Simulation summary

HfSSe (P3m1), two-dimensional (2D) nanosheet, 4 layers
functional: PBE+D3(BJ)
cleavage energy Ecl: 0.44 J/m^2

ScTaS6 (Pm), sheet, 1 layer
functional: r2SCAN+D3(BJ)
cleavage energy Ecl: 0.50 J/m^2

stibnite Sb2S3 (Pnma), sheet, 3 layers
functional: PET-OMAD-S+D3(BJ) (machine-learned potential)
cleavage energy Ecl: 0.87 J/m^2

MoReSe4 (Cm), two-dimensional (2D) nanosheet, 1 layer
functional: PBE+D3(BJ)
cleavage energy Ecl: 0.59 J/m^2

AgP2BiSe6 (R-3), sheet, 2 layers
functional: r2SCAN+D3(BJ)
cleavage energy Ecl: 0.31 J/m^2

InGaSe2 (Pmn21), sheet, 2 layers
functional: PBE+D3(BJ)
cleavage energy Ecl: 0.30 J/m^2

boron nitride (BN) (Fmm2), two-dimensional (2D) nanosheet, 2 layers
functional: rev-vdW-DF2
cleavage energy Ecl: 0.37 J/m^2

GeSSb2Te3 (R3m), two-dimensional (2D) nanosheet, 1 layer
functional: DFT (LDA)
cleavage energy Ecl: 0.32 J/m^2

ordered Hf0.5Zr0.5SnS4 (Pm), two-dimensional (2D) nanosheet, 2 layers
functional: PET-OMAD-S+D3(BJ) (machine-learned potential)
cleavage energy Ecl: 0.59 J/m^2

γ-GaSe (R3m), sheet, 1 layer
functional: PBE+D3(BJ)
cleavage energy Ecl: 0.30 J/m^2

Mo2S6W (Cm), two-dimensional (2D) nanosheet, 2 layers
functional: PET-OMAD-S+D3(BJ) (machine-learned potential)
cleavage energy Ecl: 0.92 J/m^2

SnO (Pmn21), sheet, 1 layer
functional: PBE+D3(BJ)
cleavage energy Ecl: 0.39 J/m^2

Bi2InSbTe6 (Cm), sheet, 1 layer
functional: PET-OMAD-S+D3(BJ) (machine-learned potential)
cleavage energy Ecl: 0.74 J/m^2

ordered GaSe0.5S0.5 (P-3m1), two-dimensional (2D) nanosheet, 2 layers
functional: PBE+D3(BJ)
cleavage energy Ecl: 0.32 J/m^2

Mo2VS4Se2 (Cm), sheet, 2 layers
functional: PBE+D3(BJ)
cleavage energy Ecl: 0.62 J/m^2

Janus PtSSe (P3m1), sheet, 1 layer
functional: PBE+D3(BJ)
cleavage energy Ecl: 0.65 J/m^2